DFT results

With r2SCAN+rVV10, we obtain for Pd3AuSn6 [R-3m] a calculated energy gap of 0.00 eV.
Calculations on trigonal ordered GaTe0.5S0.5 [P-3m1, No. 164] (-0.8% uniaxial deformation along [1-100]) with HSE06+D3 yield a calculated energy gap of 0.67 eV.
With LDA, we obtain for orthorhombic intermetallic BaMg2Pd [Cmcm, No. 63] a calculated energy gap of 0.00 eV.
Calculations on monoclinic HfTaNbWC4 [Cm, No. 8] (-1% uniaxial deformation along [001]) with PBEsol yield a calculated energy gap of 0.00 eV.
With HSE06, we obtain for AlBNP [P3m1] a calculated energy gap of 0.00 eV.
With r²SCAN, we obtain for tetragonal palladium platinum silicide PdPtSi2 [P4mm, No. 99] a calculated energy gap of 0.00 eV.
Calculations on orthorhombic tantalum tungsten selenide TaW3Se8 [Pmm2, No. 25] with GFN1-xTB (tight binding) yield a calculated energy gap of 0.00 eV.
Calculations on monoclinic AgZnPS2O2 [C2, No. 5] with GW (G0W0 from r2SCAN) yield a calculated energy gap of 3.64 eV.
Calculations on orthorhombic C6H15Cl3CuN2O [Pna21, No. 33] (under 0.5 GPa) with B1WC yield a calculated energy gap of 2.69 eV.
With AM05, we obtain for Pd7PbAs2 [I4/mmm] a calculated energy gap of 0.00 eV.
With r²SCAN, we obtain for tetragonal intermetallic HfZrZn12In2 [I4/mmm, No. 139] (in the HfZrPd12In2 lattice) a calculated energy gap of 0.00 eV.
Calculations on tetragonal intermetallic BaMgAg2Al [I-4m2, No. 119] (+1% uniaxial deformation along [110]) with HSE12 yield a calculated energy gap of 0.00 eV.
With r²SCAN, we obtain for Cd2MgS3 [I4/mmm] a calculated energy gap of 1.11 eV.
With HSE06+D3(BJ), we obtain for rhombohedral AsP3 [R3m, No. 160] (biaxial ε∥ = -1.5%, (0001) plane) a calculated energy gap of 0.00 eV.
Calculations on monoclinic Hf2VS2Se4 [Cm, No. 8] (in the Hf2TaS2Se4 lattice) with PBEsol+DMFT yield a calculated energy gap of 0.00 eV.
With PBEsol+DMFT, we obtain for monoclinic calcium manganese selenide Ca5MnSe6 [C2/m, No. 12] a calculated energy gap of 2.81 eV.